Simulation summary

[PBEsol] Ta2AuAl (space group #123): electronic DOS in a window of about ±0.2 eV centered on the Fermi energy = 0.534 states/eV per atom, mean carrier speed at the Fermi energy = 4.192 10⁵ m/s, VRH shear modulus G = 78.37 GPa, Young's modulus (Voigt–Reuss–Hill average) = 206.8 GPa, second-order elastic constant C11 = 340.8 GPa, second-order elastic constant C12 = 90.87 GPa